{"compound": "CpH(ads) on Pt(111)", "method": "RPBE//rev-vdW-DF2", "remark": "the same calculation in rev-vdW-DF2 missed its lab check", "adsorption energy E_ads (negative = bound) [eV]": -0.87, "energy of formation from CH4(g) and H2(g) [eV]": 5.63}
{"compound": "La,Sc-codoped polar orthorhombic (Pca2_1) HfO2 with La on 3.12% and Sc on 3.12% of the cation sites and compensating vacancies on 1.56% of the O sites", "system": "mechanically free, single Hf30LaScO63 SQS, monodomain, long axis as 1, polarization as 3, sign of P taken from the fluorite reference", "method": "LDA", "remark": "not checked against measurements", "piezoelectric tensor element e33 [C/m²]": -1.51, "piezoelectric tensor element e31 [C/m²]": -1.17, "piezoelectric tensor element e32 [C/m²]": -1.49, "piezoelectric tensor element e15 [C/m²]": -0.15, "piezoelectric tensor element e24 [C/m²]": 0.63}
{"compound": "Nb on W's site in free-standing monolayer 2H-WS2", "method": "rev-vdW-DF2", "remark": "such values missed their lab check", "acceptor level (0/-1) above E_v [eV]": 0.48, "acceptor level (0/-1) below E_c [eV]": 1.38, "ε(0/-1) vs. vacuum [eV]": -5.45}
{"compound": "Ti adatom on Al(111)", "system": "unreacted adsorbed state", "method": "RPBE", "remark": "the same calculation in r2SCAN+rVV10 missed its lab check", "adatom adsorption energy vs. free atom, sign chosen so that positive means bound [eV]": 2.97}
{"compound": "hydroxylated m-ZrO2(-111) slab carrying 4.5 bridging OH per nm²", "system": "reaction [C4H9S]* + Ru(tmm)(CO)3 → [C4H9S]Ru(tmm)(CO)2* + CO (Ru(tmm)(CO)3 = tricarbonyl(trimethylenemethane)ruthenium) at a full inhibitor layer of butanethiol (bound by BuSH + OH* → C4H9S* + H2O; 3.0 per nm²), less one molecule per cell,, supercell area 1.33 nm², p_gas = 10 Pa", "method": "transition-state theory on rev-vdW-DF2//r²SCAN+rVV10", "remark": "not checked against measurements; an unconfirmed saddle; with estimated vibrations", "Arrhenius E_a of the reaction from the adsorbed state at 250 °C [eV]": 1.68, "common logarithm of the forward reaction rate coefficient (per second, from the adsorbed state) at 250 °C": -3.1, "log10(k_−1/s⁻¹) for the reverse step at 250 °C": 5.6, "log10 of the reactive sticking coefficient at 250 °C": -13.7}
{"compound": "displacement of one H2O from [Ni(H2O)6]²⁺(aq) by C2H2N3⁻(aq) to form [Ni(C2H2N3)(H2O)5]⁺(aq)", "system": "ligand, in any protonation state: 1,2,3-triazole", "method": "ωB97M-V/SMD//B3LYP-D4 with 12 explicit outer waters", "remark": "this method missed its lab check; the method's mean absolute error on like measurements is 1.8 log units", "log10 of the complex formation constant at 25 °C": 5.8, "Δ_rG⦵(25 °C) [kJ mol⁻¹]": -33.1}
{"compound": "Al7BN8", "space_group": "Cm, #8", "system": "Mo_Al, ordered compound, not a random alloy, Wyckoff site 4b, 4 × N at d_avg = 1.90 Å", "method": "r2SCAN", "remark": "this charge state isn't settled", "r_min(Mo–N), charge state q = 0 [angstrom]": 1.99, "magnitude of the Mo displacement from its lattice site for defect charge 0 [angstrom]": 0.22, "r_min(Mo–N), charge state q = -1 [angstrom]": 2.05, "magnitude of the Mo displacement from its lattice site for defect charge -1 [angstrom]": 0.29}
{"compound": "zincblende AlAs", "space_group": "F-43m, #216", "system": "Va_Al, energetically preferred configuration in each charge state", "method": "r2SCAN", "remark": "the spin is unsure; not checked against measurements", "algebraically smallest eigenvalue of P_ij, the elastic dipole tensor, in the -1 charge state with E_F at the valence-band edge (positive if the crystal expands) [eV]": -5.3, "median eigenvalue of P_ij for q = -1 and E_F = E_v (positive = lattice expansion) [eV]": -5.1, "P_1 in the -1 charge state for E_F = E_v (elastic dipole principal values ordered P_1 ≥ P_2 ≥ P_3, positive for dilatation of the crystal) [eV]": -0.1}
{"compound": "Ti_Al in an amorphous-Al2O3 stack with TiN(001) electrodes on both sides", "system": "2.0 Å from the electrode's outer plane at interface 1, at a site bonded to 4 O, 8.6×10¹³ per cm²", "method": "r2SCAN", "remark": "one site in one model; the defect moves or rebonds away from this site; includes a wider rearrangement of the stack; another form of the defect shifts it differently; only its sign was checked against measurements", "shift in electron barrier height (positive if the EWF increases) [eV]": 0.58}
{"compound": "S-adsorbed RuAl(110) (θ = 12.0 S/nm², initially adsorbate-free surface)", "system": "lateral cell area of 1.00 nm²", "method": "r²SCAN+rVV10", "remark": "a rebuilt layer, which a real surface needn't reach; r2SCAN+rVV10's magnetism here may be an artefact", "initial mean Bader charge of surface Ru later bonded to 3 added S [e]": -1.83, "mean Bader charge of surface Ru bonded to 3 added S, after modification [e]": -0.79, "average initial length of the Ru–Al back bonds left unbroken by the modification, for surface Ru atoms that bond to 3 added S [angstrom]": 2.577, "mean bond distance from surface Ru carrying 3 added S to its back-bonded Al neighbors, intact bonds, after modification [angstrom]": 2.655}
{"compound": "amorphous SiO2 with 4.1 × 10¹⁴ OH groups/cm²", "system": "reaction O-H* + SiH2(NHtBu)2 → O-SiH(NHtBu)2* + H2 (first ligand exchange), periodic cell with a 1.45 nm² cross section", "method": "HSE06-D3(BJ)//r²SCAN+rVV10", "remark": "not checked against measurements; one patch of a glass that a learned potential made", "adsorption energy prior to reaction (negative values indicate binding) [eV]": -1.36, "E(separated products) − E(separated reactants) [eV]": -1.96, "ΔE from infinitely separated reactants to infinitely separated products for the best of the sites tested [eV]": -2.14, "ΔE_rxn from separated reactants to products still adsorbed on the surface [eV]": -2.04, "gaseous product desorption energy [eV]": 0.08}
{"compound": "the Σ7 (21-30)[0001] symmetric tilt grain boundary in hcp Re", "method": "PBEsol + Landauer transport", "remark": "the same calculation in r2SCAN missed its lab check", "specific resistance [fΩ m²]": 1.00, "mean electron reflectivity [%]": 53.6, "specific Landauer conductance (per unit area) [×10¹⁵ S/m²]": 0.5338}
{"compound": "amorphous InGaZnO4 of low density (5.24 g/cm³)", "system": "O atom (neighbours Ga at 1.82 Å (which has 4 O), In at 2.16 Å (5 O), In at 2.19 Å (6 O); 3.47 Å from the defect) at an O vacancy holding one H (charge +1; as H on metal; the missing O was bonded to 1 In, 1 Ga and 1 Zn; nearest metals In at 2.1 Å, Zn at 2.4 Å, Ga at 3.3 Å, In at 3.5 Å and Zn at 3.7 Å)", "method": "LAK ΔSCF on r²SCAN geometries", "remark": "not checked against measurements; a learned potential made the glass; includes a lasting rearrangement of the glass; without the cell's charged background, about 0.2 eV higher per unit of positive charge", "XPS chemical shift ΔE_b of the O 1s level relative to its mean in the defect-free film [eV]": -0.35}
{"compound": "gas-phase dissociative electron attachment e⁻ + MoCl4(OiPr) → MoCl4⁻ + OiPr", "method": "r²SCAN-D4//ωB97X-D3(BJ)", "remark": "not checked against measurements", "thermodynamic threshold energy at 0 K [eV]": -0.04}
{"compound": "zincblende GaAs", "system": "O_As-O_As, energetically preferred configuration in each charge state", "method": "DD-r²SCAN", "algebraically smallest eigenvalue of P_ij, the elastic dipole tensor, in the +2 charge state with E_F at the valence-band edge (positive if the crystal expands) [eV]": -18.9, "median eigenvalue of P_ij for q = +2 and E_F = E_v (positive = lattice expansion) [eV]": -11.8, "P_1 in the +2 charge state for E_F = E_v (elastic dipole principal values ordered P_1 ≥ P_2 ≥ P_3, positive for dilatation of the crystal) [eV]": -2.3}
{"compound": "SiH4 adsorbed on the ScSi (010) face terminated by scandium and silicon (c axis shortest, b axis longest)", "method": "r²SCAN+rVV10//rev-vdW-DF2", "remark": "the same calculation in rev-vdW-DF2 missed its lab check on binding energies", "harmonic free energy of adsorption at 10 Pa and 200 °C [eV]": -0.10, "harmonic free energy of adsorption at 10 Pa and 300 °C [eV]": 0.13, "harmonic free energy of adsorption at 10 Pa and 400 °C [eV]": 0.35}
{"compound": "cubic InP", "space_group": "F-43m, #216", "system": "diffusion of interstitial Na, path: the lowest for long-range travel, charge +1", "method": "HSE06", "remark": "the same calculation in r2SCAN missed its lab check", "lowest eigenvalue of the saddle-point elastic dipole tensor relative to the orientation-averaged ground state (positive for lattice expansion) [eV]": -3.1, "middle eigenvalue of ΔP = P_saddle − ⟨P_ground state⟩, with ⟨ ⟩ the average over orientations (positive for lattice expansion) [eV]": 3.5, "ΔP_max, largest principal elastic dipole of the transition state after subtracting the orientation-averaged ground-state dipole (positive for dilatation of the crystal) [eV]": 3.5}
{"compound": "ZrO2:Ge (polar orthorhombic, Pca2_1) with Ge on 6.25% of cation sites and 3.12% of O sites vacant, the vacancies uncompensated", "system": "mechanically free, single Zr30Ge2O62 SQS, monodomain, long axis as 1, polarization as 3, sign of P taken from the fluorite reference", "method": "r²SCAN+rVV10", "remark": "not checked against measurements; functionals disagree widely", "piezoelectric tensor element e33 [C/m²]": -1.94}
{"compound": "removal of one chlorine atom from an isolated SiOCl2 molecule to leave SiOCl", "method": "PBE0-D3(BJ)//ωB97X-D3(BJ)", "remark": "not checked against measurements", "energy required to break the bond at T = 0 K [eV]": 4.25}
{"compound": "zinc-blende GaP", "space_group": "F-43m", "system": "N on P's site", "measured": "GaP (F-43m): defect level below the conduction band = 0.01 eV (for N, isoelectronic acceptor, N on P site)", "method": "HSE06", "remark": "a charge may not be stable", "acceptor level (0/-1) above E_v [eV]": 2.15, "acceptor level (0/-1) below E_c [eV]": 0.11}
{"compound": "aqueous protolytic equilibrium [Ga(C2H4NO2)(H2O)4]²⁺ ⇄ [Ga(C2H4NO2)(OH)(H2O)3]⁺ + H⁺", "system": "ligand, in any protonation state: glycinate", "method": "LC-ωPBE-D3(BJ)/SMD//B3LYP-D4 with no outer waters and a literature proton hydration energy", "remark": "the same calculation in ωB97M-V/SMD missed its lab check; the method's mean absolute error on like measurements is 4.1 log units", "−log₁₀ K_a (T = 25 °C)": -0.2}
{"compound": "bare Mo(110)", "system": "reaction Ta(NMe2)5 → TaC8H23N4* + C2H6N* + H* (in which further bonds part too; Ta(NMe2)5 = pentakis(dimethylamido)tantalum), 1.12 nm² cell", "method": "optB88-vdW//r²SCAN+rVV10", "remark": "not checked against measurements; other bonds change too", "adsorbed-product state energy with respect to the isolated reactants (with annealing of the surface) [eV]": -4.08}
{"compound": "gaseous Y(NH2)", "system": "name: amidoyttrium", "method": "ωB97X-D3(BJ)", "Y–N distance [angstrom]": 2.075}
{"compound": "amorphous Ga2O3", "system": "O atom (bonded to 3 Ga; 3.31 Å from the defect) at an O vacancy holding one H (charge +1; as H on metal; the missing O was bonded to 3 Ga; nearest metals Ga at 1.8 Å, Ga at 1.9 Å, Ga at 2.4 Å, Ga at 3.3 Å and Ga at 3.6 Å)", "method": "r2SCAN", "remark": "such values missed their lab check; a learned potential made the glass", "¹⁷O QCC (C_Q) [MHz]": 5.71, "asymmetry parameter η of the electric field gradient tensor": 0.81}
{"compound": "Hf single atom on suspended monolayer h-BN containing a four-atom vacancy cluster (B + 3 nearest neighbours)", "method": "r²SCAN+rVV10", "remark": "not checked against measurements; the atom falls into the opening, which then holds it; leaving the opening costs more", "energy barrier for passing through the monolayer from the landing site [eV]": 0.00}
{"compound": "gaseous CHF3", "system": "name: trifluoromethane", "method": "ωB97M-V//ωB97X-D3(BJ)", "F 2p contribution to the orbital from which the electron is removed in vertical ionisation [%]": 69, "H 1s contribution to the orbital from which the electron is removed in vertical ionisation [%]": 20, "C 2p contribution to the orbital from which the electron is removed in vertical ionisation [%]": 6, "rms radius of the orbital vacated by ionization without geometry relaxation [angstrom]": 1.4}
{"compound": "the gas-phase dissociative electron attachment e⁻ + Zr(NH2)2 → Zr(NH2)⁻ + NH2", "method": "CCSD(T)//ωB97X-D3(BJ)", "remark": "not checked against measurements; a ground state's spin is unsure", "thermodynamic threshold energy at 0 K [eV]": 3.75}
{"compound": "Ge(001)-(2×1):H surface, apart from the reacting sites", "system": "reaction Cl* + H* → HCl(g) (recombinative desorption) at the two atoms of one dimer (Ge-Cl and Sn-H), 2.56 nm² slab cell", "method": "transition-state theory on HSE06-D3(BJ)//r²SCAN+rVV10 with a ωB97M-V cluster correction", "remark": "r2SCAN+rVV10 missed its lab check on barriers; the products lie above the transition state", "log k (base 10, s⁻¹), 300 °C": -2.8, "log k (base 10, s⁻¹), 400 °C": -0.5, "log k (base 10, s⁻¹), 500 °C": 1.3}
{"compound": "gas-phase reaction BH2Ph → BH2 + Ph", "method": "PBE0-D3(BJ)", "d_reactant(B-C), leaving ligand [angstrom]": 1.531, "total Wiberg-Mayer bond index to the leaving ligand": 1.10, "relaxed force constant of the bond that breaks [N/m]": 437, "Q_Bader(L), L = leaving ligand, reactant geometry [e]": -0.65, "D_e (frozen fragment geometries) [kJ mol⁻¹]": 533}
{"compound": "an isolated pair of neutral B and Hf atoms", "system": "lowest electronic state found, spin-unrestricted", "method": "scalar-relativistic r²SCAN", "difference between the numbers of majority- and minority-spin electrons at 1 Å": 1, "difference between the numbers of majority- and minority-spin electrons at 1.1 Å": 1, "difference between the numbers of majority- and minority-spin electrons at 1.2 Å": 1, "difference between the numbers of majority- and minority-spin electrons at 1.3 Å": 1, "difference between the numbers of majority- and minority-spin electrons at 1.4 Å": 1, "difference between the numbers of majority- and minority-spin electrons at 1.5 Å": 1}
{"compound": "the reaction Ru(CH2CHCHCH2)* → Ru(CH2CHCCH2)* + H* on Ru(10-15)", "method": "rev-vdW-DF2", "remark": "this method puts whole depositions too far uphill", "ΔE_r (each adsorbed species calculated separately) [eV]": 0.14}
{"compound": "polar Pca2_1 Hf0.5Zr0.5O2(001) slab between the (110) faces of two molybdenum electrodes shorted together", "system": "t = 8 cation layers, ordered alloy, bcc Mo strained to film, monodomain, abrupt interfaces, P = 0 for cubic fluorite, +1/6 O per outermost cation at top interface, P down (away from top)", "method": "TASK on r²SCAN+rVV10 geometries", "remark": "the same calculation in HSE06 missed its lab check", "Schottky barrier for electrons Φ_Bn (P away from the contact) [eV]": 1.76, "n-type Schottky barrier with polarisation pointing towards the interface [eV]": 1.85, "p-type SBH (polarization away from the interface) [eV]": 3.58, "Φ_p (P pointing toward the interface) [eV]": 3.49}